Simulation summary

HSE06 ΔSCF on r2SCAN+rVV10 geometries predicts that a surface Al atom (bonded to 3 O, and to C of the adsorbate; 0.7 Å above the adsorbate-free surface's top heavy atom) beside reacted SiHMe3 (split into C2H7Si (on Al and O) and CH3 (on Al)) on clean α-Al₂O₃(0001) (surface coverage 0.73 nm⁻²) (remark: its lab check passed, but had no case like this; its calibration, in a metal, may not carry over; other products may be lower) has an Al 2p3/2 core ionization energy (relative to the vacuum level of the surface with no adsorbate, calibrated using one experimental peak) of 77.92 eV.